Relaxed structures from a DFT study of Ti on Al's site next to Zn on Al's site in AlN (P63mc)

They can include metastable forms and reference structures, such as a clean host or a free molecule. Learned potentials proposed many of the starting structures, and made any amorphous part.

A periodic cell (Al148N150TiZn, charge +1, net moment 1 μB), relaxed in r2SCAN:
300
Lattice="15.5355 0 0 -7.7677 13.4541 0 0 0 14.9367" pbc="T T T"
Al -0.002 1.794 -0.001
Al 3.106 1.796 0
Al 6.215 1.796 -0.001
Al 12.428 1.791 -0.001
Al 1.554 4.483 -0.001
Al 4.66 4.485 0
Al 7.765 4.482 -0.001
Al 3.108 7.175 0
Al 6.211 7.174 0.001
Al 4.659 9.867 -0.001
Al 3.108 12.558 -0.001
Al 6.211 12.558 0.001
N -0.003 1.793 1.898
N 3.106 1.794 1.902
N 6.216 1.795 1.898
N 9.323 1.792 1.898
N 12.428 1.791 1.899
N -1.552 4.474 1.897
N 1.552 4.484 1.9
N 4.66 4.484 1.9
N 7.768 4.482 1.898
N 10.872 4.474 1.898
N -3.106 7.128 1.885
N 0 7.175 1.901
N 3.107 7.176 1.9
N 6.213 7.176 1.902
N 9.321 7.17 1.897
N -4.701 9.889 1.901
N -1.513 9.889 1.885
N 1.563 9.869 1.897
N 4.659 9.868 1.898
N 7.756 9.869 1.9
N -6.223 12.565 1.9
N -3.103 12.559 1.897
N 0.008 12.564 1.898
N 3.109 12.558 1.899
N 6.212 12.558 1.901
Al 1.549 0.907 2.495
Al 4.662 0.909 2.493
Al 7.771 0.905 2.49
Al 10.875 0.896 2.49
Al 13.98 0.896 2.491
Al 0.004 3.581 2.491
Al 3.108 3.589 2.491
Al 6.212 3.588 2.49
Al 9.316 3.58 2.49
Al 12.428 3.579 2.491
Al -1.524 6.246 2.5
Al 10.847 6.246 2.497
Al 1.562 6.273 2.491
Al 4.66 6.277 2.491
Al 7.758 6.27 2.493
Ti -3.097 8.963 2.459
Al 0.043 8.959 2.5
Al 3.115 8.968 2.491
Al 6.203 8.968 2.495
Al 9.278 8.953 2.501
Al -4.669 11.705 2.501
Al -1.54 11.7 2.497
Al 1.561 11.664 2.491
Al 4.66 11.661 2.491
Al 7.761 11.664 2.495
N -3.011 8.913 4.344
N 1.544 0.913 4.392
N 4.67 0.915 4.39
N 7.769 0.899 4.39
N 10.874 0.897 4.39
N 13.98 0.898 4.391
N 0 3.587 4.39
N 3.106 3.59 4.39
N 6.213 3.588 4.389
N 9.32 3.585 4.39
N 12.428 3.585 4.39
N -1.544 6.261 4.39
N 1.554 6.278 4.39
N 4.658 6.277 4.39
N 7.757 6.26 4.39
N 10.873 6.272 4.39
N 9.225 8.908 4.383
N 0.019 8.969 4.39
N 3.107 8.968 4.39
N 6.195 8.968 4.392
N -1.55 11.664 4.39
N 1.555 11.661 4.39
N 4.658 11.661 4.391
N 7.765 11.661 4.395
N -4.656 11.774 4.383
Zn -4.693 9.885 4.932
Al -0.006 1.798 4.983
Al 3.107 1.798 4.98
Al 6.219 1.802 4.982
Al 9.323 1.792 4.982
Al 12.426 1.791 4.981
Al -1.551 4.471 4.985
Al 1.554 4.483 4.981
Al 4.66 4.485 4.98
Al 7.763 4.476 4.982
Al 10.873 4.473 4.984
Al -3.099 7.135 4.985
Al 0.006 7.171 4.984
Al 3.108 7.175 4.981
Al 6.21 7.173 4.98
Al 9.304 7.152 4.988
Al -1.515 9.879 4.985
Al 1.567 9.87 4.985
Al 4.653 9.868 4.983
Al 7.743 9.867 4.988
Al -6.228 12.578 4.988
Al -3.095 12.583 4.988
Al 0.009 12.564 4.984
Al 3.108 12.559 4.981
Al 6.209 12.559 4.982
N -0.005 1.798 6.882
N 3.106 1.795 6.881
N 6.216 1.796 6.882
N 9.321 1.793 6.881
N 12.426 1.794 6.88
N -1.556 4.484 6.883
N 1.551 4.485 6.88
N 4.66 4.485 6.88
N 7.766 4.481 6.882
N 10.874 4.485 6.882
N -3.107 7.173 6.876
N -0.002 7.176 6.882
N 3.105 7.176 6.88
N 6.212 7.175 6.881
N 9.316 7.167 6.887
N -1.552 9.867 6.876
N 1.553 9.868 6.883
N 4.654 9.868 6.883
N 7.755 9.868 6.887
N -6.223 12.566 6.887
N -3.103 12.565 6.887
N -0.001 12.557 6.882
N 3.105 12.558 6.88
N 6.21 12.559 6.882
N -4.672 9.872 7.011
Al 1.548 0.908 7.473
Al 4.662 0.909 7.473
Al 7.768 0.899 7.472
Al 10.874 0.897 7.471
Al 13.978 0.898 7.471
Al -0.001 3.589 7.473
Al 3.106 3.59 7.47
Al 6.212 3.588 7.472
Al 9.319 3.586 7.472
Al 12.427 3.585 7.472
Al -1.55 6.272 7.474
Al 1.554 6.277 7.471
Al 4.657 6.277 7.47
Al 7.758 6.27 7.473
Al 10.871 6.274 7.474
Al -3.081 8.953 7.472
Al 0.007 8.968 7.474
Al 3.105 8.969 7.473
Al 6.201 8.967 7.473
Al 9.282 8.951 7.475
Al -4.665 11.703 7.475
Al -1.552 11.665 7.474
Al 1.555 11.662 7.472
Al 4.657 11.662 7.471
Al 7.76 11.664 7.474
N 1.551 0.9 9.372
N 4.659 0.9 9.372
N 7.766 0.898 9.37
N 10.873 0.897 9.37
N 13.98 0.898 9.371
N -0.002 3.59 9.371
N 3.105 3.589 9.369
N 6.212 3.588 9.371
N 9.319 3.588 9.37
N 12.427 3.588 9.371
N -1.557 6.28 9.372
N 1.551 6.279 9.37
N 4.658 6.279 9.37
N 7.764 6.277 9.372
N 10.874 6.279 9.374
N -3.109 8.97 9.375
N -0.003 8.971 9.372
N 3.104 8.969 9.371
N 6.21 8.969 9.372
N 9.316 8.968 9.38
N -4.663 11.665 9.379
N -1.555 11.66 9.373
N 1.552 11.661 9.371
N 4.658 11.661 9.371
N 7.764 11.662 9.373
Al -0.004 1.796 9.96
Al 3.105 1.798 9.96
Al 6.214 1.797 9.96
Al 9.321 1.794 9.959
Al 12.426 1.793 9.96
Al -1.555 4.482 9.959
Al 1.553 4.485 9.959
Al 4.658 4.485 9.959
Al 7.765 4.482 9.96
Al 10.873 4.48 9.959
Al -3.109 7.169 9.965
Al 0.001 7.174 9.959
Al 3.106 7.175 9.959
Al 6.209 7.174 9.96
Al 9.316 7.167 9.961
Al -4.665 9.868 9.959
Al -1.55 9.871 9.965
Al 1.555 9.868 9.959
Al 4.656 9.867 9.96
Al 7.756 9.871 9.961
Al -6.224 12.564 9.961
Al -3.103 12.565 9.961
Al 0.003 12.56 9.959
Al 3.106 12.558 9.96
Al 6.209 12.56 9.96
N -0.002 1.794 11.859
N 3.106 1.795 11.86
N 6.213 1.794 11.859
N 9.321 1.794 11.858
N 12.427 1.794 11.859
N -1.555 4.484 11.859
N 1.552 4.485 11.859
N 4.659 4.485 11.859
N 7.766 4.484 11.859
N 10.873 4.484 11.859
N -3.109 7.178 11.869
N 0 7.175 11.859
N 3.106 7.175 11.859
N 6.212 7.175 11.86
N 9.318 7.175 11.86
N -4.662 9.866 11.866
N -1.557 9.866 11.869
N 1.553 9.867 11.859
N 4.659 9.867 11.859
N 7.765 9.867 11.861
N -6.216 12.558 11.86
N -3.109 12.559 11.86
N 0 12.558 11.859
N 3.106 12.557 11.859
N 6.213 12.557 11.86
Al 1.552 0.901 12.447
Al 4.659 0.903 12.447
Al 7.768 0.9 12.446
Al 10.874 0.897 12.447
Al 13.98 0.897 12.448
Al 0 3.587 12.447
Al 3.106 3.589 12.448
Al 6.212 3.588 12.447
Al 9.318 3.586 12.446
Al 12.427 3.585 12.447
Al -1.549 6.274 12.443
Al 1.555 6.277 12.447
Al 4.658 6.278 12.448
Al 7.762 6.276 12.447
Al 10.868 6.273 12.442
Al 0.006 8.967 12.443
Al 3.107 8.969 12.447
Al 6.209 8.968 12.447
Al 9.314 8.968 12.444
Al -4.663 11.666 12.444
Al -1.552 11.668 12.442
Al 1.555 11.662 12.447
Al 4.659 11.661 12.448
Al 7.763 11.662 12.447
Al -3.11 8.97 12.451
N 1.553 0.898 14.348
N 4.66 0.898 14.348
N 7.767 0.898 14.346
N 10.874 0.897 14.347
N 13.981 0.896 14.348
N 0.001 3.587 14.346
N 3.106 3.588 14.348
N 6.213 3.588 14.347
N 9.319 3.587 14.346
N 12.428 3.587 14.347
N -1.55 6.275 14.346
N 1.554 6.278 14.348
N 4.66 6.278 14.348
N 7.765 6.278 14.348
N 10.87 6.274 14.346
N 0.004 8.967 14.346
N 3.108 8.968 14.346
N 6.213 8.968 14.348
N 9.316 8.967 14.348
N -4.662 11.665 14.348
N -1.553 11.666 14.346
N 1.553 11.66 14.347
N 4.66 11.66 14.348
N 7.768 11.66 14.35
N -3.109 8.97 14.377
Al 9.322 1.793 14.935
Al -1.552 4.476 14.933
Al 10.872 4.475 14.933
Al -3.108 7.154 14.899
Al 0.005 7.172 14.934
Al 9.315 7.171 14.931
Al -4.68 9.877 14.91
Al -1.536 9.877 14.899
Al 1.561 9.869 14.933
Al 7.759 9.867 14.934
Al -6.22 12.563 14.934
Al -3.107 12.564 14.931
Al 0.006 12.564 14.933

A periodic cell (Al148N150TiZn), relaxed in r2SCAN:
300
Lattice="15.5355 0 0 -7.7677 13.4541 0 0 0 14.9367" pbc="T T T"
Al -0.001 1.794 -0.001
Al 3.105 1.795 0.001
Al 6.213 1.796 0
Al 9.321 1.794 -0.001
Al 12.428 1.792 0
Al -1.553 4.478 -0.001
Al 1.554 4.483 0.001
Al 4.66 4.485 0.001
Al 7.765 4.484 0
Al 0.004 7.173 0
Al 3.108 7.176 0.001
Al 6.212 7.176 0.001
Al 1.56 9.868 -0.001
Al 4.66 9.867 -0.001
Al 3.108 12.558 0
Al 6.212 12.558 0
N -0.004 1.795 1.898
N 3.105 1.794 1.901
N 6.215 1.795 1.899
N 9.322 1.793 1.899
N 12.427 1.793 1.9
N -1.552 4.475 1.899
N 1.552 4.484 1.901
N 4.66 4.485 1.901
N 7.767 4.483 1.899
N 10.872 4.475 1.899
N -3.108 7.128 1.881
N -0.001 7.176 1.903
N 3.107 7.176 1.901
N 6.213 7.177 1.901
N 9.32 7.169 1.886
N -4.707 9.893 1.882
N -1.513 9.89 1.881
N 1.562 9.869 1.899
N 4.657 9.869 1.898
N 7.749 9.873 1.883
N -6.23 12.569 1.883
N -3.102 12.561 1.886
N 0.007 12.565 1.899
N 3.107 12.558 1.9
N 6.21 12.56 1.899
Al 1.548 0.901 2.494
Al 4.66 0.902 2.494
Al 7.769 0.904 2.492
Al 10.875 0.897 2.491
Al 13.981 0.896 2.491
Al 0.003 3.581 2.493
Al 3.108 3.587 2.493
Al 6.213 3.588 2.492
Al 9.316 3.582 2.492
Al 12.427 3.582 2.493
Al -1.531 6.251 2.503
Al 1.56 6.275 2.493
Al 4.661 6.278 2.493
Al 7.763 6.276 2.494
Al 10.844 6.254 2.497
Ti -3.108 8.97 2.463
Al 0.035 8.963 2.503
Al 3.114 8.97 2.493
Al 6.208 8.972 2.494
Al 9.274 8.96 2.504
Al -4.676 11.706 2.504
Al -1.548 11.699 2.497
Al 1.558 11.664 2.493
Al 4.661 11.661 2.491
Al 7.764 11.662 2.49
N -3 8.907 4.33
N 1.542 0.913 4.391
N 4.672 0.912 4.391
N 7.77 0.898 4.391
N 10.874 0.897 4.391
N 13.979 0.898 4.391
N 0 3.588 4.391
N 3.107 3.59 4.391
N 6.214 3.588 4.39
N 9.321 3.585 4.391
N 12.427 3.586 4.392
N -1.544 6.261 4.393
N 1.554 6.278 4.392
N 4.659 6.277 4.391
N 7.76 6.261 4.391
N 10.874 6.274 4.389
N 9.222 8.91 4.352
N 0.02 8.97 4.393
N 3.107 8.969 4.391
N 6.194 8.97 4.391
N -1.551 11.663 4.389
N 1.554 11.662 4.392
N 4.658 11.662 4.391
N 7.765 11.661 4.389
N -4.66 11.775 4.352
Al -0.003 1.795 4.983
Al 3.106 1.792 4.978
Al 6.216 1.798 4.983
Al 9.322 1.793 4.983
Al 12.427 1.791 4.982
Al -1.551 4.473 4.987
Al 1.554 4.483 4.982
Al 4.661 4.484 4.98
Al 7.765 4.48 4.983
Al 10.872 4.48 4.985
Al -3.102 7.146 4.99
Al 0.004 7.173 4.986
Al 3.109 7.176 4.982
Al 6.215 7.177 4.978
Al 9.308 7.178 4.983
Zn -4.698 9.887 5.01
Al -1.525 9.876 4.99
Al 1.565 9.87 4.987
Al 4.658 9.868 4.983
Al 7.763 9.86 4.98
Al -6.211 12.564 4.98
Al -3.116 12.567 4.983
Al 0.002 12.561 4.985
Al 3.108 12.559 4.982
Al 6.216 12.556 4.98
N -0.003 1.796 6.883
N 3.107 1.795 6.88
N 6.216 1.795 6.883
N 9.321 1.793 6.882
N 12.427 1.794 6.881
N -1.554 4.483 6.885
N 1.553 4.485 6.881
N 4.66 4.485 6.88
N 7.767 4.482 6.883
N 10.875 4.485 6.883
N -3.104 7.175 6.881
N 0 7.175 6.884
N 3.106 7.176 6.881
N 6.213 7.175 6.88
N 9.32 7.172 6.886
N -1.551 9.864 6.881
N 1.554 9.867 6.885
N 4.658 9.867 6.883
N 7.765 9.865 6.884
N -6.215 12.559 6.884
N -3.105 12.56 6.886
N -0.001 12.556 6.883
N 3.106 12.558 6.881
N 6.214 12.557 6.881
N -4.655 9.863 7.017
Al 1.553 0.895 7.468
Al 4.66 0.897 7.469
Al 7.767 0.897 7.471
Al 10.875 0.897 7.471
Al 13.982 0.896 7.47
Al 0.001 3.586 7.472
Al 3.107 3.587 7.469
Al 6.213 3.588 7.471
Al 9.32 3.588 7.471
Al 12.427 3.587 7.472
Al -1.553 6.277 7.475
Al 1.555 6.277 7.471
Al 4.661 6.278 7.469
Al 7.767 6.278 7.469
Al 10.872 6.283 7.473
Al -3.11 8.971 7.489
Al 0.001 8.969 7.475
Al 3.108 8.969 7.472
Al 6.215 8.97 7.468
Al 9.324 8.97 7.482
Al -4.66 11.657 7.482
Al -1.559 11.66 7.473
Al 1.554 11.661 7.472
Al 4.661 11.661 7.47
Al 7.771 11.658 7.468
N 1.552 0.901 9.37
N 4.662 0.901 9.371
N 7.768 0.897 9.371
N 10.874 0.897 9.371
N 13.98 0.898 9.37
N 0 3.589 9.372
N 3.106 3.589 9.369
N 6.213 3.588 9.371
N 9.321 3.587 9.371
N 12.428 3.587 9.372
N -1.553 6.276 9.375
N 1.553 6.278 9.371
N 4.659 6.278 9.369
N 7.765 6.275 9.371
N 10.876 6.279 9.376
N -3.092 8.96 9.395
N 0.002 8.969 9.375
N 3.106 8.969 9.372
N 6.209 8.969 9.37
N 9.308 8.962 9.391
N -4.661 11.675 9.391
N -1.553 11.658 9.376
N 1.554 11.661 9.372
N 4.659 11.661 9.37
N 7.766 11.661 9.371
Al -4.662 9.867 9.939
Al -0.001 1.794 9.957
Al 3.106 1.795 9.957
Al 6.214 1.795 9.958
Al 9.321 1.794 9.959
Al 12.428 1.793 9.959
Al -1.553 4.482 9.959
Al 1.554 4.484 9.959
Al 4.66 4.485 9.958
Al 7.766 4.484 9.958
Al 10.874 4.483 9.958
Al -3.105 7.173 9.969
Al 0.001 7.174 9.959
Al 3.107 7.175 9.959
Al 6.213 7.175 9.957
Al 9.317 7.173 9.961
Al -1.55 9.866 9.969
Al 1.556 9.867 9.959
Al 4.66 9.867 9.957
Al 7.762 9.866 9.959
Al -6.217 12.561 9.959
Al -3.107 12.562 9.961
Al 0 12.558 9.958
Al 3.107 12.558 9.959
Al 6.213 12.557 9.956
N -0.002 1.795 11.857
N 3.106 1.796 11.857
N 6.215 1.795 11.858
N 9.321 1.794 11.859
N 12.427 1.794 11.859
N -1.554 4.483 11.86
N 1.553 4.485 11.859
N 4.659 4.485 11.859
N 7.766 4.483 11.858
N 10.874 4.481 11.858
N -3.107 7.172 11.874
N 0.001 7.175 11.861
N 3.106 7.175 11.859
N 6.212 7.175 11.857
N 9.318 7.17 11.862
N -4.661 9.866 11.858
N -1.551 9.867 11.874
N 1.555 9.867 11.86
N 4.658 9.867 11.857
N 7.761 9.868 11.859
N -6.22 12.561 11.859
N -3.104 12.562 11.862
N 0.002 12.559 11.858
N 3.106 12.558 11.859
N 6.21 12.559 11.856
Al 1.552 0.9 12.445
Al 4.66 0.902 12.446
Al 7.767 0.899 12.446
Al 10.874 0.897 12.447
Al 13.981 0.897 12.446
Al 0.001 3.586 12.447
Al 3.107 3.588 12.448
Al 6.213 3.588 12.447
Al 9.319 3.587 12.446
Al 12.427 3.586 12.447
Al -1.549 6.274 12.445
Al 1.556 6.277 12.448
Al 4.66 6.278 12.448
Al 7.763 6.277 12.446
Al 10.869 6.273 12.443
Al -3.111 8.971 12.442
Al 0.006 8.967 12.445
Al 3.108 8.969 12.447
Al 6.21 8.969 12.445
Al 9.316 8.969 12.434
Al -4.663 11.665 12.434
Al -1.552 11.668 12.443
Al 1.555 11.662 12.447
Al 4.66 11.661 12.446
Al 7.763 11.662 12.443
N 1.552 0.903 14.343
N 4.66 0.902 14.345
N 7.767 0.899 14.346
N 10.874 0.897 14.348
N 13.981 0.898 14.346
N 0 3.588 14.347
N 3.106 3.589 14.348
N 6.213 3.588 14.347
N 9.319 3.587 14.346
N 12.427 3.587 14.348
N -1.549 6.275 14.348
N 1.554 6.278 14.35
N 4.659 6.278 14.348
N 7.763 6.277 14.345
N 10.87 6.273 14.343
N 0.005 8.967 14.348
N 3.107 8.969 14.347
N 6.209 8.967 14.343
N 9.314 8.968 14.337
N -4.663 11.667 14.337
N -1.551 11.667 14.343
N 1.553 11.661 14.348
N 4.659 11.661 14.346
N 7.763 11.663 14.34
N -3.11 8.971 14.368
Al 10.871 4.478 14.935
Al -3.11 7.158 14.899
Al 9.315 7.174 14.928
Al -4.682 9.879 14.904
Al -1.54 9.877 14.899
Al 7.758 9.87 14.928
Al -6.222 12.563 14.928
Al -3.109 12.564 14.928
Al 0.004 12.563 14.935

A periodic cell (Al148N150TiZn, charge -1, net moment 1 μB), relaxed in r2SCAN:
300
Lattice="15.5355 0 0 -7.7677 13.4541 0 0 0 14.9367" pbc="T T T"
Al -0.004 1.792 0.001
Al 3.104 1.795 0.002
Al 6.211 1.798 -0.001
Al -1.554 4.487 0.002
Al 1.552 4.483 0.002
Al 4.658 4.484 0.001
Al 7.762 4.488 0.001
Al -3.11 7.173 0
Al -0.009 7.165 0.001
Al 3.109 7.172 -0.001
Al 6.213 7.171 0.001
Al 9.318 7.175 0
Al -4.665 9.867 0
Al -6.213 12.558 0.002
Al -3.122 12.557 0.001
N 0.003 1.796 1.903
N 3.103 1.797 1.902
N 6.197 1.816 1.899
N 9.315 1.798 1.907
N 12.445 1.821 1.905
N -1.552 4.486 1.903
N 1.553 4.481 1.902
N 4.657 4.484 1.901
N 7.763 4.489 1.904
N 10.872 4.487 1.903
N -0.015 7.148 1.901
N -3.111 7.174 1.902
N 3.117 7.151 1.899
N 6.214 7.171 1.904
N 9.319 7.175 1.902
N 1.542 9.724 1.861
N -4.665 9.865 1.902
N -1.559 9.864 1.9
N 4.66 9.861 1.907
N 7.768 9.865 1.903
N -6.213 12.56 1.903
N -3.14 12.559 1.901
N -0.13 12.62 1.861
N 6.246 12.56 1.905
N 3.225 12.626 2.037
Ti 1.599 11.687 2.329
Al 1.552 0.898 2.49
Al 4.656 0.898 2.487
Al 7.746 0.915 2.49
Al 10.895 0.945 2.514
Al 13.982 0.898 2.489
Al -0.001 3.588 2.49
Al 3.106 3.588 2.49
Al 6.209 3.595 2.492
Al 9.317 3.59 2.49
Al 12.432 3.598 2.492
Al -1.561 6.271 2.494
Al 1.552 6.276 2.487
Al 4.663 6.272 2.492
Al 7.767 6.279 2.492
Al 10.871 6.278 2.49
Al -0.014 8.938 2.493
Al 3.111 8.943 2.49
Al -3.111 8.968 2.488
Al 6.213 8.966 2.49
Al 9.318 8.968 2.49
Al -4.672 11.659 2.494
Al -1.589 11.665 2.493
Al 4.712 11.655 2.514
Al 7.778 11.66 2.492
N 1.554 0.897 4.392
N 4.659 0.898 4.391
N 7.764 0.906 4.391
N 10.881 0.926 4.415
N 13.984 0.899 4.395
N 0 3.59 4.392
N 3.106 3.588 4.392
N 6.212 3.591 4.394
N 9.319 3.594 4.392
N 12.431 3.597 4.395
N -1.556 6.28 4.395
N 1.552 6.278 4.391
N 4.661 6.276 4.394
N 7.768 6.28 4.392
N 10.873 6.281 4.391
N -3.109 8.969 4.391
N -0.004 8.965 4.393
N 3.112 8.963 4.392
N 6.218 8.966 4.392
N 9.322 8.968 4.391
N -4.662 11.659 4.395
N -1.56 11.66 4.393
N 1.557 11.663 4.437
N 4.688 11.652 4.415
N 7.776 11.659 4.395
Al 0.001 1.795 4.979
Al 3.107 1.794 4.979
Al 6.212 1.795 4.98
Al 9.319 1.798 4.985
Al 12.434 1.803 4.989
Al -1.553 4.488 4.982
Al 1.553 4.486 4.979
Al 4.659 4.485 4.982
Al 7.766 4.486 4.981
Al 10.874 4.487 4.98
Al -3.109 7.177 4.98
Al 0 7.176 4.981
Al 3.106 7.175 4.98
Al 6.214 7.175 4.98
Al 9.32 7.176 4.98
Al -4.661 9.866 4.98
Al -1.552 9.868 4.979
Al 1.558 9.875 4.968
Al 4.662 9.864 4.985
Al 7.768 9.866 4.98
Al -6.212 12.558 4.982
Al -3.107 12.558 4.981
Al 0.009 12.559 4.968
Al 3.113 12.561 4.957
Al 6.224 12.559 4.989
N 0.003 1.796 6.879
N 3.106 1.795 6.879
N 6.211 1.796 6.88
N 9.317 1.797 6.885
N 12.434 1.8 6.887
N -1.553 4.487 6.882
N 1.553 4.485 6.879
N 4.659 4.485 6.882
N 7.766 4.487 6.88
N 10.874 4.487 6.88
N -3.109 7.176 6.88
N -0.001 7.174 6.881
N 3.107 7.173 6.88
N 6.214 7.175 6.88
N 9.32 7.176 6.881
N -4.662 9.866 6.88
N -1.555 9.866 6.88
N 1.553 9.859 6.879
N 4.661 9.863 6.885
N 7.768 9.866 6.88
N -6.213 12.559 6.882
N -3.11 12.558 6.881
N -0.007 12.561 6.879
N 3.115 12.563 6.873
N 6.221 12.56 6.887
Al 1.557 11.663 7.448
Al 1.553 0.898 7.47
Al 4.66 0.898 7.469
Al 7.765 0.895 7.468
Al 10.876 0.896 7.464
Al 13.984 0.899 7.471
Al 0 3.588 7.47
Al 3.106 3.588 7.47
Al 6.213 3.588 7.469
Al 9.32 3.589 7.47
Al 12.428 3.591 7.471
Al -1.555 6.28 7.47
Al 1.553 6.279 7.469
Al 4.66 6.279 7.469
Al 7.767 6.279 7.47
Al 10.874 6.279 7.471
Al -3.107 8.97 7.469
Al 0.002 8.971 7.467
Al 3.104 8.969 7.468
Al 6.214 8.969 7.47
Al 9.32 8.97 7.471
Al -4.661 11.66 7.47
Al -1.552 11.662 7.467
Al 4.659 11.663 7.464
Al 7.769 11.66 7.471
N 1.553 0.898 9.369
N 4.658 0.898 9.367
N 7.764 0.897 9.366
N 10.874 0.897 9.365
N 13.984 0.899 9.365
N -0.001 3.588 9.369
N 3.105 3.588 9.369
N 6.213 3.589 9.368
N 9.32 3.591 9.366
N 12.427 3.591 9.368
N -1.556 6.279 9.368
N 1.552 6.277 9.367
N 4.66 6.278 9.368
N 7.767 6.279 9.369
N 10.873 6.279 9.37
N -3.11 8.969 9.368
N -0.002 8.969 9.368
N 3.105 8.968 9.366
N 6.216 8.968 9.366
N 9.32 8.969 9.37
N -4.662 11.659 9.368
N -1.556 11.66 9.368
N 1.553 11.661 9.357
N 4.659 11.662 9.365
N 7.769 11.659 9.368
Al -0.002 1.794 9.961
Al 3.106 1.794 9.96
Al 6.213 1.793 9.957
Al 9.321 1.794 9.953
Al 12.428 1.793 9.955
Al -1.555 4.484 9.959
Al 1.552 4.485 9.96
Al 4.66 4.485 9.958
Al 7.767 4.484 9.959
Al 10.873 4.484 9.961
Al -3.109 7.176 9.959
Al -0.001 7.176 9.956
Al 3.105 7.176 9.957
Al 6.213 7.177 9.959
Al 9.32 7.176 9.961
Al -4.662 9.866 9.959
Al -1.555 9.867 9.955
Al 1.553 9.872 9.958
Al 4.659 9.867 9.953
Al 7.765 9.867 9.961
Al -6.216 12.557 9.959
Al -3.108 12.558 9.956
Al 0.004 12.555 9.958
Al 3.103 12.556 9.967
Al 6.212 12.558 9.955
N 9.315 1.799 11.842
N 12.434 1.797 11.845
N 4.661 9.859 11.842
N 6.219 12.562 11.845
N 0 1.795 11.859
N 3.105 1.794 11.858
N 6.208 1.796 11.854
N -1.554 4.485 11.856
N 1.552 4.484 11.858
N 4.658 4.484 11.856
N 7.765 4.486 11.857
N 10.873 4.484 11.86
N -3.11 7.175 11.858
N -0.002 7.17 11.852
N 3.105 7.171 11.854
N 6.213 7.174 11.857
N 9.319 7.175 11.86
N -4.664 9.866 11.858
N -1.559 9.864 11.851
N 1.551 9.865 11.857
N 7.766 9.866 11.86
N -6.215 12.558 11.856
N -3.114 12.559 11.852
N -0.004 12.557 11.857
N 3.101 12.554 11.866
Al 1.551 0.897 12.449
Al 4.659 0.897 12.448
Al 7.769 0.901 12.44
Al 13.977 0.895 12.449
Al -0.003 3.587 12.449
Al 3.105 3.588 12.448
Al 6.213 3.588 12.447
Al -1.556 6.277 12.447
Al 1.552 6.279 12.448
Al 4.659 6.279 12.447
Al 7.765 6.278 12.45
Al -3.11 8.969 12.449
Al -0.005 8.966 12.442
Al 3.11 8.97 12.44
Al -4.664 11.661 12.447
Al -1.56 11.659 12.442
Al 10.873 0.905 12.458
Al 9.318 3.584 12.452
Al 12.428 3.584 12.451
Al 10.873 6.277 12.451
Al 6.209 8.97 12.452
Al 9.317 8.97 12.451
Al 1.548 11.658 12.49
Al 4.666 11.656 12.458
Al 7.763 11.663 12.451
N 1.554 0.899 14.349
N 4.656 0.898 14.348
N 7.759 0.912 14.334
N 13.984 0.899 14.349
N 10.874 1.019 14.311
N 0.001 3.588 14.349
N 3.105 3.588 14.348
N 6.209 3.592 14.345
N 12.437 3.606 14.347
N -1.56 6.275 14.345
N 1.551 6.275 14.348
N 4.661 6.273 14.345
N 7.765 6.278 14.349
N 10.871 6.28 14.349
N -0.026 8.94 14.332
N -3.115 8.966 14.348
N 3.116 8.956 14.334
N 9.319 8.967 14.349
N 4.765 11.6 14.311
N -4.668 11.659 14.345
N -1.593 11.654 14.332
N 7.787 11.66 14.347
N 9.308 3.605 14.35
N 6.221 8.951 14.35
N 1.445 11.598 14.376
Al 9.325 1.798 14.933
Al 12.422 1.802 14.935
Al 10.873 4.481 14.935
Al 1.541 9.823 14.915
Al -1.557 9.866 14.931
Al 4.665 9.869 14.933
Al 7.763 9.868 14.935
Al 6.218 12.549 14.935
Al -0.045 12.569 14.915
Zn 3.129 12.571 14.934
